DFT results

With r2SCAN+rVV10, we obtain for a Zr atom (in C8H24N4Zr; bonded to 4 N, and to 2 F of the surface) of reacted Zr(NMe2)4 (split into C4H12F2N2Zr (with F2 from the slab, with no bond to the surface) and 2 × C2H6N (on Si)) on F-terminated Si(100)-(2×1) (one F per dimer atom) (adsorbed at a surface density of 0.85 × 10¹⁴ per cm²) (remark: other products may be lower) a min. Zr-N bond distance of 2.05 Å, a longest Zr–N bond length of 2.72 Å, a smallest r(Zr–F) to a substrate atom of 1.96 Å, a longest Zr–F bond length to the surface of 2.02 Å and a height relative to the topmost heavy atom of the surface before adsorption of 1.6 Å.